Relaxed structures from a DFT study of Cd on Al's site at the Al core of the 30° Shockley partial in AlP (F-43m)

They can include metastable forms and reference structures, such as a clean host or a free molecule. Learned potentials proposed many of the starting structures, and made any amorphous part.

The defect in the perfect supercell (Al287CdP288, charge +2, net moment 1.6 μB), relaxed in r2SCAN:
576
Lattice="20.1282 -18.9771 0 20.1282 18.9771 0 0 0 15.4947" pbc="T T T"
P 20.129 -16.605 0
Al 22.366 -15.817 0.001
P 15.656 -13.439 0
P 22.361 -13.444 0.001
Al 17.893 -12.651 0.001
Al 24.598 -12.657 0.003
P 17.89 -10.279 0
P 24.592 -10.284 0.004
Al 13.419 -9.489 0
Al 20.127 -9.489 0.002
Al 26.828 -9.494 0.006
P 13.419 -7.116 -0.001
P 20.124 -7.117 0.001
P 26.799 -7.121 0.019
Al 8.947 -6.327 -0.001
Al 15.655 -6.326 0
Al 22.359 -6.325 0.003
Al 29.035 -6.331 0.022
P 8.947 -3.954 -0.001
P 15.656 -3.953 0
P 22.362 -3.954 0.001
P 29.068 -3.954 0.004
Al 4.475 -3.164 -0.001
Al 11.183 -3.164 0
Al 17.892 -3.164 0.001
Al 24.598 -3.163 0.002
Al 31.299 -3.144 0.015
P 4.474 -0.792 0
P 11.183 -0.791 0
P 17.892 -0.792 0
P 24.6 -0.791 0.001
P 31.304 -0.764 0.009
P 38.024 -0.788 -0.001
Al 0.005 0 0
Al 6.71 -0.003 0
Al 13.419 -0.003 0
Al 20.128 -0.001 0
Al 26.834 0.001 0.001
Al 33.549 0.003 0.002
P 6.709 2.369 0.001
P 13.419 2.372 0
P 20.129 2.372 -0.001
P 26.836 2.373 -0.001
P 33.548 2.378 0
Al 8.945 3.156 0.002
Al 15.656 3.158 -0.001
Al 22.365 3.162 -0.001
Al 29.07 3.165 0
Al 35.787 3.165 0.001
P 8.944 5.53 0.003
P 15.657 5.532 -0.001
Al 11.18 6.318 0.003
Al 17.894 6.324 -0.001
Al 31.31 6.326 -0.001
P 11.179 8.695 0.005
Al 13.424 9.463 0.015
Al 15.676 12.652 0.004
P 13.483 11.812 0.133
Al 19.011 -15.815 1.937
P 19.008 -13.443 1.937
P 25.718 -13.445 1.939
Al 14.538 -12.65 1.937
Al 21.245 -12.654 1.939
P 14.537 -10.278 1.936
P 21.241 -10.282 1.939
P 27.952 -10.282 1.94
Al 10.064 -9.489 1.936
Al 16.773 -9.488 1.938
Al 23.477 -9.491 1.942
P 10.066 -7.116 1.935
P 16.772 -7.116 1.937
P 23.466 -7.119 1.944
P 30.185 -7.118 1.945
Al 12.301 -6.326 1.936
Al 19.008 -6.326 1.938
P 5.593 -3.954 1.935
P 12.302 -3.953 1.936
P 19.009 -3.954 1.938
P 25.713 -3.953 1.941
P 32.427 -3.952 1.94
Al 7.829 -3.165 1.936
Al 14.537 -3.164 1.937
Al 21.245 -3.163 1.938
Al 27.949 -3.162 1.941
Al 34.665 -3.162 1.935
P 1.121 -0.79 1.937
P 7.828 -0.792 1.937
P 14.538 -0.791 1.937
P 21.246 -0.791 1.937
P 27.952 -0.789 1.939
P 34.666 -0.789 1.936
Al 3.357 -0.001 1.937
Al 10.064 -0.004 1.938
Al 16.774 -0.003 1.936
Al 23.481 0 1.937
Al 30.183 0.011 1.948
Al 36.904 0.001 1.936
P 3.355 2.371 1.937
P 10.064 2.369 1.939
P 16.775 2.37 1.936
P 23.483 2.372 1.936
P 30.19 2.383 1.938
P 36.902 2.373 1.937
Al 5.591 3.16 1.938
Al 12.3 3.156 1.938
Al 19.011 3.161 1.936
Al 25.718 3.163 1.936
Al 32.429 3.165 1.938
P 12.3 5.53 1.94
P 19.012 5.534 1.935
P 25.72 5.535 1.935
P 32.429 5.538 1.936
Al 7.825 6.321 1.94
Al 14.54 6.305 1.942
Al 21.248 6.325 1.935
Al 27.954 6.326 1.935
P 21.249 8.697 1.934
P 27.957 8.698 1.935
Al 10.059 9.486 1.942
Al 16.779 9.485 1.935
Al 23.485 9.488 1.934
P 16.795 11.858 1.947
P 23.487 11.86 1.933
Al 19.028 12.655 1.936
Al 25.723 12.651 1.934
P 19.014 15.025 1.935
Al 21.252 15.816 1.935
Al 25.697 -6.324 1.954
Al 32.423 -6.328 1.968
P 14.548 8.676 1.954
P 20.129 -16.605 3.873
Al 22.365 -15.816 3.874
P 15.655 -13.441 3.873
P 22.363 -13.444 3.874
Al 17.891 -12.652 3.874
Al 24.599 -12.654 3.876
P 11.183 -10.278 3.872
P 17.89 -10.279 3.874
P 24.598 -10.281 3.876
Al 13.419 -9.488 3.873
Al 20.125 -9.489 3.876
Al 26.833 -9.491 3.878
P 13.419 -7.116 3.873
P 20.122 -7.117 3.877
P 26.83 -7.118 3.879
Al 8.948 -6.326 3.872
Al 15.655 -6.325 3.874
Al 22.355 -6.325 3.881
Al 29.065 -6.326 3.881
P 8.947 -3.954 3.873
P 15.655 -3.953 3.874
P 22.361 -3.953 3.876
P 29.071 -3.953 3.876
P 35.785 -3.952 3.871
Al 4.476 -3.163 3.873
Al 11.183 -3.165 3.873
Al 17.891 -3.164 3.874
Al 24.596 -3.161 3.877
Al 31.306 -3.159 3.875
P 4.475 -0.791 3.873
P 11.183 -0.792 3.874
P 17.892 -0.792 3.873
P 24.598 -0.789 3.875
P 31.309 -0.786 3.875
P 38.021 -0.79 3.872
Al 0.002 0 3.873
Al 6.71 -0.002 3.874
Al 13.419 -0.004 3.874
Al 20.128 -0.001 3.874
Al 26.833 0.001 3.876
Al 33.547 0.002 3.873
P 6.71 2.371 3.874
P 13.419 2.37 3.875
P 20.129 2.371 3.873
P 26.836 2.373 3.874
P 33.547 2.374 3.873
Al 8.945 3.16 3.875
Al 15.657 3.153 3.875
Al 22.365 3.162 3.873
Al 29.07 3.167 3.876
Al 35.784 3.164 3.873
P 8.945 5.533 3.876
P 15.661 5.526 3.879
P 22.366 5.534 3.871
P 29.074 5.539 3.873
Al 11.181 6.322 3.876
Al 17.895 6.321 3.873
Al 24.602 6.325 3.872
Al 31.31 6.327 3.873
P 11.181 8.695 3.877
P 17.897 8.694 3.873
P 24.604 8.697 3.871
Al 13.416 9.483 3.877
Al 20.134 9.487 3.871
Al 26.839 9.488 3.871
P 13.424 11.856 3.896
P 20.139 11.859 3.873
P 26.841 11.86 3.87
Al 15.658 12.654 3.871
Al 22.374 12.653 3.871
P 22.368 15.024 3.872
Al 17.895 15.816 3.872
Al 19.011 -15.814 5.81
P 19.009 -13.442 5.81
P 25.719 -13.443 5.811
Al 14.537 -12.65 5.809
Al 21.246 -12.652 5.811
P 14.536 -10.278 5.81
P 21.245 -10.28 5.811
P 27.954 -10.28 5.813
Al 10.065 -9.488 5.809
Al 16.773 -9.488 5.811
Al 23.48 -9.49 5.812
P 10.066 -7.116 5.809
P 16.771 -7.116 5.811
P 23.479 -7.117 5.814
P 30.188 -7.116 5.815
Al 12.301 -6.326 5.81
Al 19.006 -6.325 5.812
Al 25.714 -6.325 5.815
Al 32.421 -6.321 5.811
P 5.594 -3.954 5.809
P 12.301 -3.954 5.81
P 19.009 -3.953 5.812
P 25.717 -3.953 5.813
P 32.428 -3.949 5.81
Al 7.83 -3.164 5.809
Al 14.537 -3.164 5.811
Al 21.244 -3.161 5.812
Al 27.952 -3.162 5.812
Al 34.666 -3.161 5.808
P 1.12 -0.79 5.809
P 7.829 -0.792 5.81
P 14.537 -0.792 5.811
P 21.245 -0.79 5.811
P 27.954 -0.79 5.811
P 34.666 -0.789 5.808
Al 3.357 0 5.81
Al 10.065 -0.002 5.811
Al 16.774 -0.005 5.811
Al 23.48 0.001 5.811
Al 30.189 0.003 5.809
Al 36.903 0.001 5.809
P 3.355 2.372 5.81
P 10.065 2.371 5.811
P 16.777 2.367 5.811
P 23.482 2.373 5.81
P 30.192 2.375 5.809
P 36.902 2.373 5.809
Al 5.591 3.161 5.811
Al 12.3 3.159 5.811
Al 19.012 3.159 5.81
Al 25.717 3.164 5.81
Al 32.428 3.165 5.809
P 12.301 5.533 5.812
P 19.014 5.532 5.809
P 25.719 5.535 5.809
P 32.429 5.537 5.809
Al 7.826 6.324 5.812
Al 14.537 6.318 5.81
Al 21.25 6.324 5.809
Al 27.954 6.328 5.809
P 14.541 8.691 5.811
P 21.252 8.695 5.807
P 27.957 8.699 5.809
Al 10.062 9.487 5.814
Al 16.776 9.487 5.807
Al 23.488 9.488 5.808
P 16.782 11.86 5.805
P 23.492 11.859 5.806
Al 19.018 12.653 5.806
Al 25.726 12.652 5.808
P 19.014 15.025 5.807
Al 21.251 15.815 5.809
P 20.129 -16.604 7.746
Al 22.366 -15.815 7.747
P 15.656 -13.44 7.746
P 22.364 -13.443 7.747
Al 17.892 -12.651 7.746
Al 24.6 -12.653 7.748
P 11.183 -10.277 7.746
P 17.891 -10.279 7.747
P 24.6 -10.28 7.748
Al 13.419 -9.488 7.746
Al 20.127 -9.489 7.747
Al 26.835 -9.49 7.749
P 13.419 -7.115 7.747
P 20.124 -7.117 7.748
P 26.834 -7.117 7.75
Al 8.948 -6.326 7.746
Al 15.654 -6.325 7.748
Al 22.359 -6.324 7.746
P 8.947 -3.954 7.747
P 15.655 -3.953 7.748
P 22.362 -3.953 7.748
P 29.073 -3.953 7.749
P 35.787 -3.952 7.743
Al 4.477 -3.162 7.745
Al 11.183 -3.164 7.747
Al 17.891 -3.163 7.749
Al 24.597 -3.16 7.748
Al 31.308 -3.159 7.745
P 4.476 -0.79 7.746
P 11.183 -0.792 7.747
P 17.892 -0.791 7.749
P 24.599 -0.789 7.747
P 31.31 -0.786 7.745
P 38.022 -0.789 7.745
Al 0.003 0.001 7.745
Al 6.711 -0.001 7.747
Al 13.419 -0.003 7.748
Al 20.128 0 7.748
Al 26.833 0.001 7.746
Al 33.548 0.003 7.744
P 6.71 2.371 7.747
P 13.419 2.371 7.748
P 20.129 2.372 7.748
P 26.836 2.374 7.746
P 33.548 2.375 7.745
Al 8.946 3.161 7.747
Al 15.657 3.154 7.746
Al 22.365 3.163 7.747
Al 29.07 3.168 7.742
Al 35.785 3.165 7.745
P 8.946 5.534 7.748
P 15.661 5.526 7.743
P 22.366 5.534 7.747
P 29.074 5.539 7.746
Al 11.182 6.323 7.748
Al 17.896 6.321 7.745
Al 24.602 6.326 7.746
Al 31.311 6.327 7.745
P 11.182 8.697 7.749
P 17.899 8.694 7.741
P 24.603 8.697 7.746
Al 13.418 9.485 7.745
Al 20.135 9.488 7.742
Al 26.838 9.489 7.746
P 13.427 11.858 7.723
P 20.145 11.859 7.735
P 26.841 11.861 7.746
Al 15.662 12.653 7.739
Al 22.377 12.653 7.741
P 22.37 15.024 7.744
Al 17.896 15.816 7.744
Al 29.07 -6.326 7.751
Al 19.013 -15.813 9.682
P 19.01 -13.441 9.683
P 25.719 -13.443 9.684
Al 21.247 -12.652 9.683
Al 14.539 -12.65 9.682
P 14.537 -10.277 9.683
P 21.244 -10.28 9.684
P 27.955 -10.28 9.685
Al 10.064 -9.489 9.683
Al 16.774 -9.488 9.683
Al 23.48 -9.49 9.683
P 10.065 -7.116 9.683
P 16.773 -7.115 9.684
P 23.473 -7.118 9.684
P 30.195 -7.115 9.687
Al 12.301 -6.326 9.684
Al 19.008 -6.325 9.685
Al 25.706 -6.323 9.677
Al 32.437 -6.329 9.655
P 5.593 -3.954 9.683
P 12.301 -3.953 9.684
P 19.009 -3.953 9.685
P 25.716 -3.952 9.685
P 32.431 -3.951 9.68
Al 7.829 -3.164 9.683
Al 14.537 -3.164 9.685
Al 21.245 -3.162 9.685
Al 27.952 -3.161 9.683
Al 34.669 -3.16 9.68
P 1.122 -0.789 9.681
P 7.829 -0.791 9.683
P 14.537 -0.79 9.685
P 21.246 -0.79 9.685
P 27.953 -0.788 9.683
P 34.668 -0.787 9.68
Al 3.359 0 9.682
Al 10.065 -0.003 9.684
Al 16.774 -0.002 9.685
Al 23.481 0.001 9.685
Al 30.184 0.012 9.671
Al 36.906 0.002 9.681
P 3.356 2.372 9.683
P 10.064 2.371 9.684
P 16.775 2.371 9.685
P 23.483 2.372 9.684
P 30.191 2.384 9.681
P 36.903 2.374 9.682
Al 5.592 3.161 9.683
Al 12.3 3.159 9.685
Al 19.011 3.162 9.684
Al 25.718 3.163 9.683
Al 32.429 3.166 9.679
P 12.301 5.534 9.685
P 19.012 5.534 9.683
P 25.72 5.535 9.683
P 32.429 5.539 9.682
Al 7.827 6.323 9.684
Al 14.541 6.309 9.679
Al 21.248 6.325 9.682
Al 27.954 6.327 9.683
P 14.549 8.679 9.669
P 21.249 8.697 9.682
P 27.957 8.699 9.683
Al 10.063 9.488 9.686
Al 16.78 9.486 9.678
Al 23.485 9.489 9.682
P 16.809 11.858 9.658
P 23.488 11.861 9.682
Al 19.035 12.653 9.671
Al 25.723 12.652 9.682
P 19.018 15.026 9.679
Al 21.254 15.817 9.681
P 13.497 11.822 11.496
P 20.13 -16.604 11.619
Al 22.367 -15.816 11.62
P 15.656 -13.438 11.619
P 22.363 -13.443 11.62
Al 17.894 -12.65 11.62
Al 24.6 -12.656 11.62
P 11.183 -10.278 11.62
P 17.891 -10.278 11.621
P 24.595 -10.282 11.621
Al 13.419 -9.489 11.62
Al 20.128 -9.488 11.621
Al 26.833 -9.493 11.62
P 13.419 -7.116 11.621
P 20.125 -7.116 11.622
P 26.813 -7.12 11.616
Al 8.947 -6.326 11.62
Al 15.655 -6.326 11.621
Al 22.36 -6.324 11.622
Al 29.054 -6.328 11.613
P 8.947 -3.953 11.62
P 15.655 -3.953 11.621
P 22.363 -3.953 11.622
P 29.072 -3.952 11.622
P 35.79 -3.952 11.614
Al 4.476 -3.163 11.619
Al 11.183 -3.164 11.621
Al 17.892 -3.164 11.622
Al 24.598 -3.162 11.622
Al 31.303 -3.14 11.603
P 4.474 -0.791 11.62
P 11.183 -0.79 11.621
P 17.892 -0.791 11.622
P 24.6 -0.79 11.621
P 31.305 -0.761 11.61
P 38.025 -0.787 11.617
Al 0.007 0.001 11.618
Al 6.711 -0.002 11.62
Al 13.419 -0.002 11.622
Al 20.128 0 11.621
Al 26.835 0.001 11.621
Al 33.551 0.006 11.615
P 6.71 2.371 11.621
P 13.419 2.373 11.622
P 20.129 2.372 11.621
P 26.837 2.373 11.62
P 33.549 2.38 11.618
Al 8.946 3.159 11.62
Al 15.657 3.159 11.622
Al 22.365 3.163 11.62
Al 29.071 3.165 11.619
Al 35.788 3.166 11.618
P 8.945 5.533 11.621
P 15.658 5.533 11.621
P 22.365 5.535 11.62
P 29.074 5.538 11.62
Al 11.181 6.324 11.621
Al 17.894 6.325 11.62
Al 24.601 6.326 11.619
Al 31.31 6.326 11.619
P 11.182 8.701 11.624
P 17.894 8.698 11.619
P 24.602 8.698 11.619
Al 13.428 9.474 11.604
Al 20.131 9.489 11.618
Al 26.838 9.489 11.619
P 20.135 11.861 11.617
P 26.84 11.861 11.619
Al 15.687 12.647 11.589
Al 22.371 12.652 11.619
P 22.368 15.024 11.619
Al 17.9 15.816 11.615
Cd 32.43 -6.333 13.543
Al 19.018 -15.81 13.557
P 25.71 -13.451 13.559
P 19.011 -13.438 13.557
Al 14.539 -12.651 13.557
Al 21.249 -12.652 13.558
P 14.537 -10.278 13.557
P 21.244 -10.279 13.559
P 27.932 -10.302 13.561
Al 10.064 -9.489 13.557
Al 16.774 -9.489 13.558
Al 23.481 -9.49 13.559
P 30.043 -7.165 13.575
P 10.065 -7.116 13.557
P 16.772 -7.116 13.558
P 23.475 -7.117 13.56
Al 12.301 -6.327 13.557
Al 19.008 -6.326 13.559
Al 25.712 -6.325 13.562
P 5.593 -3.954 13.557
P 12.301 -3.953 13.558
P 19.01 -3.954 13.558
P 25.717 -3.953 13.56
P 32.431 -3.79 13.558
Al 7.829 -3.164 13.557
Al 14.537 -3.164 13.558
Al 21.245 -3.163 13.559
Al 27.953 -3.163 13.56
Al 34.687 -3.138 13.551
P 1.119 -0.791 13.556
P 7.829 -0.791 13.558
P 14.538 -0.791 13.558
P 21.246 -0.791 13.558
P 27.954 -0.79 13.558
P 34.68 -0.76 13.555
Al 3.357 -0.003 13.557
Al 10.065 -0.002 13.558
Al 16.774 -0.003 13.558
Al 23.482 0 13.558
Al 30.187 0.003 13.557
Al 36.92 0.013 13.555
P 3.352 2.369 13.558
P 10.065 2.372 13.558
P 16.775 2.37 13.558
P 23.483 2.372 13.557
P 30.191 2.378 13.557
P 36.907 2.384 13.556
Al 5.59 3.154 13.558
Al 12.301 3.16 13.558
Al 19.011 3.162 13.557
Al 25.718 3.163 13.557
Al 32.429 3.163 13.556
P 12.301 5.537 13.559
P 19.011 5.535 13.557
P 25.719 5.535 13.556
P 32.429 5.537 13.556
Al 7.819 6.305 13.56
Al 14.538 6.323 13.558
Al 21.247 6.325 13.556
Al 27.954 6.327 13.556
P 14.538 8.7 13.557
P 21.248 8.698 13.555
P 27.956 8.699 13.556
Al 10.042 9.464 13.562
Al 16.776 9.489 13.555
Al 23.485 9.488 13.556
P 16.776 11.862 13.551
P 23.487 11.86 13.555
Al 19.015 12.651 13.552
Al 25.723 12.651 13.556
P 19.012 15.024 13.555
Al 21.25 15.814 13.555
P 11.183 -10.278 15.493
P 35.786 -3.95 15.493
P 22.365 5.535 15.493
P 29.074 5.538 15.493
Al 24.601 6.326 15.493
P 17.894 8.697 15.492
P 24.602 8.698 15.492
Al 20.131 9.488 15.492
Al 26.838 9.489 15.493
P 20.133 11.861 15.49
P 26.84 11.861 15.493
Al 22.37 12.652 15.491
P 22.366 15.023 15.493
Al 17.898 15.816 15.492
